DFT results

1. Sc2Ni2Sn in P4/mbm: r²SCAN enthalpy of formation -0.59 eV atom⁻¹
2. Ba(N3)2 in P21/m: r²SCAN enthalpy of formation -0.23 eV atom⁻¹; vs observed: formation enthalpy = -22.3 kJ/mol (monoclinic, 298 K)